| formula | symmetry | case | theory | perpendicular strain ε_⊥ along the (001) normal [%] |
|---|---|---|---|---|
| Hf3Te2 | I4/mmm | (001)-plane biaxial strain: -0.75% | r²SCAN+D3(BJ) | 0.396 |
| NaAgAl2S4 | I-4 | (001)-plane biaxial strain: -2% | HSE06 | 3.237 |